formula	system	theory	remark	bond dissociation energy at 0 K [eV]
gas-phase dissociation SnEt2Cl2 → SnEt2Cl + Cl	-	CCSD(T)//ωB97X-D3(BJ)	not checked against measurements	4.08
the gas-phase dissociation Co(CO)2(NO)(SMe2) → Co(CO)2(NO) + Me2S	-	ωB97M-V//ωB97X-D3(BJ)	not checked against measurements; spin-contaminated	1.05
gas-phase dissociation CuF(hfac) → Cu(hfac) + F	hfac: hexafluoroacetylacetonato	PBE0-D3(BJ)//ωB97X-D3(BJ)	not checked against measurements	3.72
gas-phase dissociation InF3(OMe2) → InF3 + Me2O	-	CCSD(T)//ωB97X-D3(BJ)	not checked against measurements	1.24